{"compound": "Hf2NbCo9", "space_group": "R-3m, #166", "method": "PET-OMat-S (machine-learned potential)", "lowest optical phonon at the zone centre (negative if imaginary) [cm⁻¹]": 87.22}
{"compound": "MnWCr10", "space_group": "P-1, #2", "method": "DFT-PBEsol", "lowest optical phonon at the zone centre (negative if imaginary) [cm⁻¹]": 144.9}